r2SCAN+SOC gives trigonal AcMnAsO$_{6}$ (space group P312, No. 149) an orbital moments (spins along [1 0 −0.09], Mn) of -0.017 μB and an orbital moments (spins along [0.11 0 1], Mn) of -0.016 μB. r2SCAN+SOC gives CrFeB3 (space group Cmcm) an orbital moments (spins along c, Cr) of -0.006 μB, an orbital moments (spins along c, Fe) of 0.019 μB, an orbital moments (spins along b, Cr) of -0.014 μB and an orbital moments (spins along b, Fe) of 0.026 μB. r2SCAN+SOC gives orthorhombic GaVO$_{3}$ (space group Cmcm, No. 63) an orbital moments (spins along [0.09 1 0.05], V) of -0.029 μB and an orbital moments (spins along [1 0 −0.14], V) of -0.026 μB. r2SCAN+SOC gives rhombohedral CsGdO$_{2}$ (space group R-3m, No. 166) an orbital moments (spins along a, Gd) of 0.016 μB and an orbital moments (spins along [0.17 0.33 1], Gd) of 0.018 μB. r2SCAN+SOC predicts that tetragonal V$_{4}$MoSb$_{4}$ (space group I4/m, No. 87) has an orbital moments (spins along c, Mo) of -0.001 μB and an orbital moments (spins along a, Mo) of -0.008 μB. r2SCAN+SOC gives trigonal BiTiRuO$_{6}$ (space group P312, No. 149) an orbital moments (spins along [0.36 0 1], Ru) of -0.019 μB, an orbital moments (spins along [0.36 0 1], O) of 0.004 μB, an orbital moments (spins along [1 0 −0.39], Ru) of -0.016 μB and an orbital moments (spins along [1 0 −0.39], O) of 0.003 μB. r2SCAN+SOC predicts that BaCrSe2F (space group P21/m) has an orbital moments (spins along [0.30 0 1], Cr) of -0.006 μB. r2SCAN+SOC predicts that rhombohedral MnCo$_{2}$NiGa$_{4}$ (space group R-3m, No. 166) has an orbital moments (spins along c, Mn) of 0.019 μB and an orbital moments (spins along a, Mn) of 0.021 μB. r2SCAN+SOC predicts that trigonal FeTiAsO$_{6}$ (space group P-31c, No. 163) has an orbital moments (spins along c, Fe) of 0.015 μB and an orbital moments (spins along [1 −1 0], Fe) of 0.017 μB. r2SCAN+SOC predicts that tetragonal Ba$_{2}$LaCr$_{2}$TaO$_{8}$ (space group P4/mmm, No. 123) has an orbital moments (spins along a, Cr) of -0.013 μB. r2SCAN+SOC predicts that tetragonal FePd$_{9}$Ga$_{2}$ (space group P4/mmm, No. 123) has an orbital moments (spins along c, Fe) of 0.056 μB and an orbital moments (spins along a, Fe) of 0.058 μB. r2SCAN+SOC gives tetragonal Co$_{5}$Ir$_{4}$ (space group I4/mmm, No. 139) an orbital moments (spins along c, Ir) of 0.071 μB and an orbital moments (spins along a, Ir) of 0.057 μB. r2SCAN+SOC gives monoclinic KTlFeBr$_{5}$ (space group C2/c, No. 15) an orbital moments (spins along [0.29 0 1], Fe) of 0.072 μB and an orbital moments (spins along b, Fe) of 0.060 μB. r2SCAN+SOC predicts that monoclinic TlCrBr$_{4}$ (space group C2/c, No. 15) has an orbital moments (spins along [0.74 0 1], Cr) of 0.019 μB. r2SCAN+SOC gives Cs2EuI4 (space group I4/mmm) an orbital moments (spins along c, Eu) of -0.004 μB and an orbital moments (spins along a, Eu) of -0.003 μB. r2SCAN+SOC predicts that Sr2FeIr2 (space group Immm) has an orbital moments (spins along c, Ir) of 0.031 μB, an orbital moments (spins along [1 0.22 0], Fe) of 0.076 μB and an orbital moments (spins along [1 0.22 0], Ir) of 0.074 μB. r2SCAN+SOC gives Zr2MnCoIr2Al2 (space group P-4m2) an orbital moments (spins along c, Zr) of -0.008 μB, an orbital moments (spins along c, Mn) of 0.023 μB, an orbital moments (spins along c, Co) of 0.037 μB, an orbital moments (spins along a, Zr) of -0.012 μB, an orbital moments (spins along a, Mn) of 0.021 μB and an orbital moments (spins along a, Co) of 0.040 μB. r2SCAN+SOC gives tetragonal SrVRuAs$_{2}$ (space group I-4m2, No. 119) an orbital moments (spins along [0.38 0 1], V) of 0.019 μB, an orbital moments (spins along [0.38 0 1], As) of 0.002 μB, an orbital moments (spins along [1 0 −0.04], V) of -0.012 μB and an orbital moments (spins along [1 0 −0.04], As) of 0.002 μB. r2SCAN+SOC gives cubic K$_{3}$FeF$_{6}$ (space group Fm-3m, No. 225) an orbital moments (spins along [1 1 −1], Fe) of 0.011 μB and an orbital moments (spins along [1 −1 0], Fe) of 0.011 μB. r2SCAN+SOC gives tetragonal Mn$_{2}$Ni$_{9}$Ge (space group P4/mmm, No. 123) an orbital moments (spins along c, Mn) of 0.013 μB and an orbital moments (spins along a, Mn) of 0.013 μB. r2SCAN+SOC gives tetragonal MnPd$_{9}$In$_{2}$ (space group P4/mmm, No. 123) an orbital moments (spins along c, Mn) of 0.016 μB and an orbital moments (spins along a, Mn) of 0.015 μB. r2SCAN+SOC gives tetragonal Mn$_{6}$FeZnN$_{2}$ (space group P4/mmm, No. 123) an orbital moments (spins along c, Fe) of 0.053 μB, an orbital moments (spins along c, Zn) of -0.002 μB, an orbital moments (spins along a, Fe) of 0.028 μB and an orbital moments (spins along a, Zn) of -0.001 μB. r2SCAN+SOC predicts that rhombohedral La$_{2}$Mn$_{2}$Ni$_{15}$ (space group R-3m, No. 166) has an orbital moments (spins along c, La) of -0.011 μB, an orbital moments (spins along c, Mn) of 0.017 μB, an orbital moments (spins along a, La) of -0.008 μB and an orbital moments (spins along a, Mn) of 0.012 μB. r2SCAN+SOC predicts that cubic VMnRuIr (space group F-43m, No. 216) has an orbital moments (spins along [1 −1 1], Mn) of 0.030 μB, an orbital moments (spins along [1 −1 1], Ru) of 0.011 μB, an orbital moments (spins along [1 −1 1], Ir) of 0.020 μB, an orbital moments (spins along [110], V) of 0.011 μB and an orbital moments (spins along [110], Mn) of 0.032 μB. r2SCAN+SOC gives tetragonal MnRh$_{2}$Cu (space group P4/mmm, No. 123) an orbital moments (spins along c, Mn) of 0.020 μB, an orbital moments (spins along c, Rh) of 0.004 μB, an orbital moments (spins along c, Cu) of 0.008 μB, an orbital moments (spins along a, Mn) of 0.028 μB and an orbital moments (spins along a, Rh) of 0.005 μB. r2SCAN+SOC gives trigonal LiMnFeF$_{6}$ (space group P321, No. 150) an orbital moments (spins along c, Fe) of 0.017 μB and an orbital moments (spins along a, Fe) of 0.016 μB. r2SCAN+SOC gives RhPt5 (space group Cmmm) an orbital moments (spins along b, Rh) of 0.013 μB and an orbital moments (spins along a, Rh) of 0.026 μB. r2SCAN+SOC gives trigonal V$_{4}$Cr$_{3}$Fe$_{2}$ (space group P-3m1, No. 164) an orbital moments (spins along c, Fe) of 0.041 μB and an orbital moments (spins along a, Fe) of 0.040 μB. r2SCAN+SOC predicts that tetragonal MnPd$_{9}$Cu$_{2}$ (space group P4/mmm, No. 123) has an orbital moments (spins along c, Mn) of 0.013 μB and an orbital moments (spins along a, Mn) of 0.015 μB. r2SCAN+SOC predicts that tetragonal MnPd$_{5}$Cu$_{4}$ (space group P4/mmm, No. 123) has an orbital moments (spins along c, Mn) of 0.015 μB and an orbital moments (spins along a, Mn) of 0.013 μB. r2SCAN+SOC predicts that monoclinic Fe$_{2}$CoGaC (space group C2/m, No. 12) has an orbital moments (spins along [1 0 0.09], Fe) of 0.054 μB, an orbital moments (spins along [1 0 0.09], Co) of 0.051 μB, an orbital moments (spins along [−0.02 0 1], Fe) of 0.036 μB and an orbital moments (spins along [−0.02 0 1], Co) of 0.070 μB. r2SCAN+SOC predicts that Ni3Rh2 (space group Immm) has an orbital moments (spins along b, Rh) of 0.069 μB and an orbital moments (spins along c, Rh) of 0.068 μB.